DFT results

When vacancy-assisted Rh migration in nickel monoaluminide (Pm3̄m, #221) (replacing aluminum, with an aluminum-site vacancy as its partner) is calculated with r2SCAN (remark: this method missed its lab check; a lower, disordered structure isn't counted; an upper bound), the activation energy of diffusion at a fixed vacancy concentration is 2.03 eV.